DFT results

[HISS] V_As near the In0.5Ga0.5P/GaAs(001) interface, with the In0.5Ga0.5P pseudomorphic, distance from interface 1 into GaAs = 7.7 Å, 4 bonds to Ga (remark: one site in one model; a metastable level in HSE06; the same calculation in HSE06 missed its lab check): transition level above valence band of GaAs (+3/+2) = 0.27 eV, transition level above valence band of GaAs (+2/+1) = 0.07 eV, transition level above valence band of GaAs (+1/0) = 1.00 eV, transition level above valence band of GaAs (0/-1) = 0.94 eV
[r2SCAN] Ga vacancy near the Al2O3/Ga-terminated GaAs(001) interface, at 0.1 Å into GaAs off interface 1, the cation-terminated GaAs (001) upper face bordering Al2O3, with bonds to 2 As and 3 O (remark: one site in one model; a metastable level in HSE06; includes a wider rearrangement of the stack; the defect moves or rebonds away from this site; not converged with the cell's size; the same calculation in HSE06 missed its lab check): transition level above valence band of GaAs (+1/0) = 0.16 eV
[r2SCAN] H interstitial adjacent to the Ga-terminated GaAs(001)/HfO2 interface, 5.4 Å into the GaAs from interface 2, the lower cation-terminated (001) face of GaAs against HfO2, bonded to 1 As + 1 Ga at charge +1, bonded to 1 Ga at charge -1 (remark: one site in one model; its depth differs with its charge; the same calculation in HSE06 missed its lab check): transition level above valence band of GaAs (+1/-1) = 0.61 eV